Calculations on Ta substituting for Cu at the Σ5 (310)[001] symmetric tilt grain boundary in fcc Cu (one Ta atom per 0.20 nm² of boundary, pulled along its normal at 0 K with the lateral lattice held, 40-site bicrystal 3.6 Å across at its narrowest with boundaries 12 Å apart) with DFT (PBEsol) (remark: not checked against measurements) yield a relative change in ideal tensile strength σ_max from the clean-boundary value of 26.1 %. With PBEsol with a finer k-mesh on r²SCAN+rVV10 geometries, we obtain for a CoAl(110)/FE-ZrO2(001) (Pca2_1)/CoAl(110) junction at zero bias (short circuit) (8 cation planes thick, CsCl-type CoAl strained to fit the film, abrupt single-domain model, polarization counted from cubic fluorite, polarized from bottom to top, with one O moved from the film's outermost layer into the electrode at the top interface, one per 80 Å², neutral cell) (remark: the same calculation in r2SCAN+rVV10 missed its lab check; the electrode is strained by up to 6.5%) an O transfer energy from the film into the electrode of 2.49 eV. With HSE06 hybrid DFT, we obtain for a nearest-neighbor P(N)–P(N) pair in GaN (charge +1, spin 1/2, about Cs symmetry, nucleus: Ga with 2 N at 1.87 Å and 2 P at 2.23 Å, 2.23 Å from the atom with the most spin) (remark: this charge is never the stable one; the isotropic part lacks core polarization) a ⁶⁹Ga A-tensor eigenvalue of least magnitude of -18.4 MHz, a ⁶⁹Ga principal hyperfine coupling constant (second largest in magnitude) of -97.8 MHz and a ⁶⁹Ga principal hyperfine coupling constant (largest in magnitude) of -102 MHz. Calculations on a shorted thin-film capacitor of wurtzite-structured Al0.67Sc0.33N(0001) with Ti-terminated TiN(111) as top and bottom electrodes (8 cation planes thick, ordered alloy with zigzag chains of the rarer cation, rock-salt TiN strained to fit the film, abrupt single-domain model, polarized from bottom to top, with one N vacancy in the layer of cation plane 6 from the bottom, one per 55 Å², neutral cell, planes counted from the interface that the polarization points away from) with r²SCAN+rVV10 (remark: not checked against measurements; the electrode is strained by up to 5.6%) yield an out-of-plane polar offset Δz(cation–anion) at cation plane 7 of 0.59 Å and an out-of-plane polar offset Δz(cation–anion) at cation plane 8 of 0.63 Å.